- gas-phase proton-transfer reaction SiH(CH3)3 + CH3SH → Si(CH3)3(SCH3) + H2: ωB97X-D3(BJ) Si-S distance (new bond, first product) 2.14 Å, Mayer bond order of the new Si-S bond in the first product 1.10, net atomic charge of Si in the first product by Hirshfeld partitioning 0.35 e, H–H bond distance (new bond, second product) 0.76 Å, bond order (Mayer) of the H-H bond created in the second product 1.00